First-principles data

harmonic transition-state theory on RPBE//rev-vdW-DF2 gives the elementary step Ti(NH3)I* → Ti(NH2)I* + H* at the N/Ti-terminated (100) surface of TiN a log10 of the forward rate constant in s⁻¹ at 200 °C of 5.7, a log10 of the forward rate constant in s⁻¹ at 300 °C of 6.8, a log10 of the forward rate constant in s⁻¹ at 400 °C of 7.5 and a log₁₀(k_−1/s⁻¹), reverse step, per site with θ = 1 for each reacting adsorbate, T = 300 °C of 1.1.

harmonic transition-state theory on RPBE//rev-vdW-DF2 gives Mo(NH3)Cl* dissociation to MoCl* + NH3* on β-Mo2N(001) (Mo/N termination) a log10 of the forward rate constant in s⁻¹ at 200 °C of 2.8, a log10 of the forward rate constant in s⁻¹ at 300 °C of 4.5 and a log10 of the forward rate constant in s⁻¹ at 400 °C of 5.7.

harmonic transition-state theory on rev-vdW-DF2 gives the reaction Rh(MeCp)(chd)* + O* → Rh(cyclo[CH2CHCHCHCHCH])(MeCp)* + OH* on Rh(111) (chd: 1,3-cyclohexadiene) (remark: this method missed its lab check on barriers) a log10 of the forward rate coefficient in s⁻¹ per surface site at 200 °C, for unit coverages of the reactants of 0.8, a log10 of the forward rate coefficient in s⁻¹ per surface site at 300 °C, for unit coverages of the reactants of 2.8, a log10 of the forward rate coefficient in s⁻¹ per surface site at 400 °C, for unit coverages of the reactants of 4.3 and a log₁₀(k_−1/s⁻¹), reverse step, per site with θ = 1 for each reacting adsorbate, T = 300 °C of -14.6.

harmonic transition-state theory on r2SCAN+rVV10//rev-vdW-DF2 predicts that the reaction CH3OH* → CH3* + OH* on Ru(10-11) (remark: the same calculation in rev-vdW-DF2 missed its lab check on barriers) has a log10 of the forward rate constant in s⁻¹ at 200 °C of -1.7, a log10 of the forward rate constant in s⁻¹ at 300 °C of 0.9, a log10 of the forward rate constant in s⁻¹ at 400 °C of 2.6, a log₁₀(k_−1/s⁻¹), reverse step, per site with θ = 1 for each reacting adsorbate, T = 300 °C of -13.2 and a log₁₀ of the surface reaction probability per collision from the gas phase at 300 °C of -7.1.

harmonic transition-state theory on RPBE//rev-vdW-DF2 gives the reaction CH3CH* → CH3* + CH* on Al/Ir-terminated IrAl(110) a log10 of the forward rate constant in s⁻¹ at 200 °C of -0.5, a log10 of the forward rate constant in s⁻¹ at 300 °C of 1.9, a log10 of the forward rate constant in s⁻¹ at 400 °C of 3.6 and a log₁₀(k_−1/s⁻¹), reverse step, per site with θ = 1 for each reacting adsorbate, T = 300 °C of 2.8.

harmonic transition-state theory on r2SCAN+rVV10//rev-vdW-DF2 gives the bond scission of adsorbed Al(CH3)ClF that gives AlClF* and CH3* on the Al-terminated (110) surface of Al3Ti (remark: the same calculation in rev-vdW-DF2 missed its lab check on barriers) a log10 of the forward rate constant in s⁻¹ at 200 °C of 8.1, a log10 of the forward rate constant in s⁻¹ at 300 °C of 8.8, a log10 of the forward rate constant in s⁻¹ at 400 °C of 9.3, a log₁₀(k_−1/s⁻¹), reverse step, per site with θ = 1 for each reacting adsorbate, T = 300 °C of 12.5 and a log₁₀ of the surface reaction probability per collision from the gas phase at 300 °C of 0.0.

harmonic transition-state theory on RPBE//rev-vdW-DF2 gives the reaction Sc(Cp)* → Sc* + (Cp)* on Sc/Si-terminated ScSi(010) (axes c < a < b) (remark: the program warned about an electronic state; DFT didn't follow the whole path) a log10 of the forward rate constant in s⁻¹ at 200 °C of -1.9, a log10 of the forward rate constant in s⁻¹ at 300 °C of 0.7, a log10 of the forward rate constant in s⁻¹ at 400 °C of 2.5 and a log₁₀(k_−1/s⁻¹), reverse step, per site with θ = 1 for each reacting adsorbate, T = 300 °C of 8.0.

harmonic transition-state theory on RPBE//rev-vdW-DF2 predicts that the reaction SiClN(CH3)2* → SiN(CH3)2* + Cl* on Si-terminated ZrSi2(021) (axes c < a < b) (remark: the barrier may be too low, as DFT didn't follow the whole path) has a log10 of the forward rate constant in s⁻¹ at 200 °C of 13.0, a log10 of the forward rate constant in s⁻¹ at 300 °C of 13.1, a log10 of the forward rate constant in s⁻¹ at 400 °C of 13.1 and a log₁₀(k_−1/s⁻¹), reverse step, per site with θ = 1 for each reacting adsorbate, T = 300 °C of 2.6.

harmonic transition-state theory on rev-vdW-DF2 gives the reaction Ir(EtCp)(chd)* → Ir(chd)* + (EtCp)* on Ir(211) (chd: 1,3-cyclohexadiene) (remark: this method missed its lab check on barriers) a log10 of the forward rate constant in s⁻¹ at 200 °C of 11.9, a log10 of the forward rate constant in s⁻¹ at 300 °C of 12.1, a log10 of the forward rate constant in s⁻¹ at 400 °C of 12.3, a log₁₀(k_−1/s⁻¹), reverse step, per site with θ = 1 for each reacting adsorbate, T = 300 °C of -0.1 and a log₁₀ of the surface reaction probability per collision from the gas phase at 300 °C of 0.0.

harmonic transition-state theory on rev-vdW-DF2 predicts that the reaction CH3NHCH2* → CH3NHCH* + H* on Si-terminated MnP-type RhSi(011) (axes b < a < c) (remark: this method missed its lab check on barriers) has a log10 of the forward rate constant in s⁻¹ at 200 °C of 7.5, a log10 of the forward rate constant in s⁻¹ at 300 °C of 8.6, a log10 of the forward rate constant in s⁻¹ at 400 °C of 9.4 and a log₁₀(k_−1/s⁻¹), reverse step, per site with θ = 1 for each reacting adsorbate, T = 300 °C of 9.7.

harmonic transition-state theory on r2SCAN+rVV10//rev-vdW-DF2 gives the reaction Co(tmeda)Cl2* + SiH3* → Co(tmeda)Cl* + SiH3Cl* on Co/Si-terminated CoSi(100) (tmeda: tetramethylethylenediamine) (remark: the same calculation in rev-vdW-DF2 missed its lab check on barriers; the energy of spin polarization is rev-vdW-DF2's; the barrier may be far too high, as the path may not begin at the reactant's lowest pose; the slab's lower magnetic state isn't used) a log10 of the forward rate coefficient in s⁻¹ per surface site at 200 °C, for unit coverages of the reactants of 4.2, a log10 of the forward rate coefficient in s⁻¹ per surface site at 300 °C, for unit coverages of the reactants of 5.8, a log10 of the forward rate coefficient in s⁻¹ per surface site at 400 °C, for unit coverages of the reactants of 6.9 and a log₁₀(k_−1/s⁻¹), reverse step, per site with θ = 1 for each reacting adsorbate, T = 300 °C of 9.2.

harmonic transition-state theory on RPBE//rev-vdW-DF2 gives the reaction Ni(acac)2* → Ni(CH3C(O)CC(CH3)O)(acac)* + H* on Al/Ni-terminated NiAl(110) precovered with 1.2 acac per nm² (1.64 nm² cell, acac: acetylacetonate) (remark: may be too fast, as any rise to the separated fragments isn't counted; the reactant is unbound in this method, so this means little) a log10 of the forward rate constant in s⁻¹ at 200 °C of -5.7, a log10 of the forward rate constant in s⁻¹ at 300 °C of -2.8 and a log10 of the forward rate constant in s⁻¹ at 400 °C of -0.8.

harmonic transition-state theory on rev-vdW-DF2 predicts that NH* → H* + N* on Al-terminated RuAl(100) (remark: this method missed its lab check on barriers) has a log10 of the forward rate constant in s⁻¹ at 200 °C of -2.3, a log10 of the forward rate constant in s⁻¹ at 300 °C of 0.4, a log10 of the forward rate constant in s⁻¹ at 400 °C of 2.3 and a log₁₀(k_−1/s⁻¹), reverse step, per site with θ = 1 for each reacting adsorbate, T = 300 °C of 1.7.

harmonic transition-state theory on r2SCAN+rVV10//rev-vdW-DF2 predicts that *CCHCHCHCCC + *O → *CCCHCHCCC + *OH on Mo(110) (remark: the same calculation in rev-vdW-DF2 missed its lab check on barriers; the barrier may be far too high, as the path may not begin at the reactant's lowest pose) has a log10 of the forward rate coefficient in s⁻¹ per surface site at 200 °C, for unit coverages of the reactants of -6.2, a log10 of the forward rate coefficient in s⁻¹ per surface site at 300 °C, for unit coverages of the reactants of -2.8, a log10 of the forward rate coefficient in s⁻¹ per surface site at 400 °C, for unit coverages of the reactants of -0.4 and a log₁₀(k_−1/s⁻¹), reverse step, per site with θ = 1 for each reacting adsorbate, T = 300 °C of 1.9.

harmonic transition-state theory on RPBE//rev-vdW-DF2 gives Ni(CH2CHCH2)2(ads) → Ni(CH2CHCH2)(CH2CCH2)(ads) + H(ads) on Si-terminated NiSi2(111) (remark: the barrier may be too low, as DFT didn't follow the whole path) a log10 of the forward rate constant in s⁻¹ at 200 °C of -0.1, a log10 of the forward rate constant in s⁻¹ at 300 °C of 2.3, a log10 of the forward rate constant in s⁻¹ at 400 °C of 4.0, a log₁₀(k_−1/s⁻¹), reverse step, per site with θ = 1 for each reacting adsorbate, T = 300 °C of 4.4 and a log₁₀ of the surface reaction probability per collision from the gas phase at 300 °C of -3.0.

harmonic transition-state theory on rev-vdW-DF2 gives the reaction CH3N(CH3)CHO* → CH3N(CH3)CO* + H* on Cu(111) (remark: this method missed its lab check on barriers) a log10 of the forward rate constant in s⁻¹ at 200 °C of 3.0, a log10 of the forward rate constant in s⁻¹ at 300 °C of 4.7, a log10 of the forward rate constant in s⁻¹ at 400 °C of 5.9, a log₁₀(k_−1/s⁻¹), reverse step, per site with θ = 1 for each reacting adsorbate, T = 300 °C of 7.3 and a log₁₀ of the surface reaction probability per collision from the gas phase at 300 °C of -6.8.

harmonic transition-state theory on optB88-vdW//rev-vdW-DF2 gives the dissociation step SiHOH(a) → OH(a) + SiH(a) on the Si-terminated (10-11) slab of hexagonal MoSi2 (remark: the same calculation in rev-vdW-DF2 missed its lab check on barriers) a log10 of the forward rate constant in s⁻¹ at 200 °C of 10.6, a log10 of the forward rate constant in s⁻¹ at 300 °C of 11.0, a log10 of the forward rate constant in s⁻¹ at 400 °C of 11.3 and a log₁₀(k_−1/s⁻¹), reverse step, per site with θ = 1 for each reacting adsorbate, T = 300 °C of 8.4.

harmonic transition-state theory on optB88-vdW//rev-vdW-DF2 predicts that the reaction Co(Cp)* → Co(cyclo[CCHCHCHCH])* + H* on Si-terminated CoSi2(111) precovered with 2.0 Co(Cp) per nm² (1.49 nm² cell) (remark: the same calculation in rev-vdW-DF2 missed its lab check on clean surfaces' barriers; only an estimate, as no saddle converged) has a log10 of the forward rate constant in s⁻¹ at 200 °C of -5.2, a log10 of the forward rate constant in s⁻¹ at 300 °C of -2.0, a log10 of the forward rate constant in s⁻¹ at 400 °C of 0.3 and a log₁₀(k_−1/s⁻¹), reverse step, per site with θ = 1 for each reacting adsorbate, T = 300 °C of 1.9.

harmonic transition-state theory on rev-vdW-DF2 predicts that the reaction Al(CH3)F* → AlF* + CH3* on Al/Rh-terminated RhAl(110) (remark: this method missed its lab check on barriers) has a log10 of the forward rate constant in s⁻¹ at 200 °C of 5.2, a log10 of the forward rate constant in s⁻¹ at 300 °C of 6.5, a log10 of the forward rate constant in s⁻¹ at 400 °C of 7.4 and a log₁₀(k_−1/s⁻¹), reverse step, per site with θ = 1 for each reacting adsorbate, T = 300 °C of 8.2.

harmonic transition-state theory on r2SCAN+rVV10//rev-vdW-DF2 predicts that the dissociation of adsorbed WOF3 into adsorbed WF3 and O on W(110) (remark: the same calculation in rev-vdW-DF2 missed its lab check on barriers; the barrier may be too low, as DFT didn't follow the whole path) has a log10 of the forward rate constant in s⁻¹ at 200 °C of 5.6, a log10 of the forward rate constant in s⁻¹ at 300 °C of 6.8, a log10 of the forward rate constant in s⁻¹ at 400 °C of 7.7 and a log₁₀(k_−1/s⁻¹), reverse step, per site with θ = 1 for each reacting adsorbate, T = 300 °C of 1.8.

harmonic transition-state theory on RPBE//rev-vdW-DF2 predicts that cyclo[CH(SiCl3)CHCHCHCH]* to cyclo[CH(SiCl2)CHCHCHCH]* + Cl* over Si-terminated C54-TiSi2(111) (remark: the reactant is unbound in this method, so this means little) has a log10 of the forward rate constant in s⁻¹ at 200 °C of 4.5, a log10 of the forward rate constant in s⁻¹ at 300 °C of 6.3 and a log10 of the forward rate constant in s⁻¹ at 400 °C of 7.5.

harmonic transition-state theory on rev-vdW-DF2 gives the reaction CH3CH2CH3* → CH3CH2CH2* + H* on Al-terminated γ-TiAl(110) (remark: this method missed its lab check on barriers) a log10 of the forward rate constant in s⁻¹ at 200 °C of -2.2, a log10 of the forward rate constant in s⁻¹ at 300 °C of 0.2, a log10 of the forward rate constant in s⁻¹ at 400 °C of 2.0 and a log₁₀ of the surface reaction probability per collision from the gas phase at 300 °C of -12.7.

harmonic transition-state theory on r2SCAN+rVV10//rev-vdW-DF2 gives the SiH2F_ads → SiHF_ads + H_ads step on the Ru/Si-terminated surface of CsCl-type RuSi(110) (remark: the same calculation in rev-vdW-DF2 missed its lab check on barriers) a log10 of the forward rate constant in s⁻¹ at 200 °C of 7.2, a log10 of the forward rate constant in s⁻¹ at 300 °C of 8.4, a log10 of the forward rate constant in s⁻¹ at 400 °C of 9.2 and a log₁₀(k_−1/s⁻¹), reverse step, per site with θ = 1 for each reacting adsorbate, T = 300 °C of 10.3.

harmonic transition-state theory on optB88-vdW//rev-vdW-DF2 predicts that the decomposition SiH2I2* → SiH2I* + I* over Si-terminated IrSi(011), indexed with b < a < c (remark: the same calculation in rev-vdW-DF2 missed its lab check on barriers; it probably has a faster way to split; the saddle is mainly another motion than the bond's breaking; further bonds break past the saddle) has a log10 of the forward rate constant in s⁻¹ at 200 °C of 9.9, a log10 of the forward rate constant in s⁻¹ at 300 °C of 10.3, a log10 of the forward rate constant in s⁻¹ at 400 °C of 10.6, a log₁₀(k_−1/s⁻¹), reverse step, per site with θ = 1 for each reacting adsorbate, T = 300 °C of -4.5 and a log₁₀ of the surface reaction probability per collision from the gas phase at 300 °C of -0.2.